## CuAuSn in I4/mmm, +2% biaxial strain in the (001) plane
SevenNet-l3i5 (machine-learned potential) results
energy relative to the unstrained cell: 3.876 meV/atom
mean in-plane stress, positive in tension: 1.594 GPa

## α-tantalum hemicarbide, -1.5% biaxial strain in the (10-10) plane
MACE-MPA-0 (machine-learned potential) results
energy relative to the unstrained cell: 11.18 meV/atom
mean in-plane stress, positive in tension: -8.865 GPa

## InSe, sheet, +1.6% uniaxial strain along a shortest lattice vector
PET-OMAD-S+D3(BJ) (machine-learned potential) results
energy relative to the unstrained cell: 1.164 meV/atom
uniaxial stress, positive in tension: 0.697 N/m

## CrB-type ScSi in Cmcm, +3% biaxial strain in the (100) plane
PET-OMAD-S (machine-learned potential) results
energy relative to the unstrained cell: 19.47 meV/atom
mean in-plane stress, positive in tension: 5.584 GPa

## K2ScInO4 in P-6m2, -1% biaxial strain in the (0001) plane
PET-OMat-S (machine-learned potential) results
energy relative to the unstrained cell: 2.162 meV/atom
mean in-plane stress, positive in tension: -2.421 GPa

## Cd3BeS2Te2 in Pm, +1.5% biaxial strain in the (001) plane
PET-OMat-S (machine-learned potential) results
energy relative to the unstrained cell: 3.156 meV/atom
mean in-plane stress, positive in tension: 1.214 GPa

## GeSnTe2 in P4/mmm, +3% shear strain between [001] and [110]
r²SCAN results
energy relative to the unstrained cell: 1.936 meV/atom
shear stress: 0.699 GPa

## CoIn3 in P42/mnm, +1.5% uniaxial strain along [110]
PBEsol results
energy relative to the unstrained cell: 1.729 meV/atom
uniaxial stress, positive in tension: 1.870 GPa